First-principles data

With r²SCAN+rVV10, we obtain for HfAl (R-3m) (partner: sapphire(0001)) a work of adhesion to a (0001) sapphire substrate from r2SCAN with rVV10 dispersion of 1.86 J m⁻².